Simulation summary

formula & space group & case & observed & theory & remark & vacuum work function [eV] \\
\hline
NiCu3 & Pmmn & (001) surface, 4.3 Å film & - & r2SCAN+rVV10 & - & 4.9 \\
LaRu₂GeSi(1 0 0) & I4mm & 8.5 Å thick film & - & HSE12 & - & 4.1 \\
Ta₄FeRh & - & thin (101)-oriented layer, ~8 Å thick, outermost Fe replaced by Co & - & r²SCAN & - & 4.3 \\
Sc₄Au₃Sn(101̄0) & R3̄m & 4.2 Å thick film & - & PBEsol & - & 3.6 \\
Nb₅Sn(1 0 0) & Cmmm & 9.2 Å thick film & - & EV93 & - & 4.1 \\
NbCu₂Zn₃(1 1 0) & P4/mmm & 6.0 Å thick film & - & GAM & - & 4.3 \\
Au₃Ag₄In₂(0 0 1) & C2/m & 8.2 Å thick film & - & HSE06 & - & 4.5 \\
TaB2 & I41/amd & (100) surface, 9.5 Å film & TaB2 (P6/mmm): work function = 4.09 eV (298 K) & r2SCAN+rVV10 & - & 5.1 \\
Hf₄FePt(1 0 1) & P4/mcc & 6.3 Å thick film & - & HSE06 & - & 3.9 \\
Sb4SeTe5 & Imm2 & (100) surface, 8.7 Å film & - & AM05 & - & 4.1 \\
CrIr₅(0 1 0) & Cmmm & 17.0 Å thick film & - & r²SCAN & doubtful & 5.3 \\
Rh₂Co₃(112̄0) & R3̄m & 10.3 Å thick film & - & r²SCAN & - & 4.4 \\
Fe3Ni2 & Pmna & (100) surface, 8.0 Å film & - & LDA & - & 4.8 \\
Hf₅In₂ & - & thin (100)-oriented layer, ≈13-Å-thick layer, film plane {211} in the underlying cubic frame, outermost Hf exchanged for Zr & - & HSE06 & - & 3.6 \\
WCr₃ & - & thin (110)-oriented layer, ~8 Å thick, outermost Cr replaced by Fe & - & r²SCAN & doubtful & 5.0 \\
Mg₂YPd(0 0 1) & Cmcm & 8.2 Å thick film & - & PBEsol & - & 3.2 \\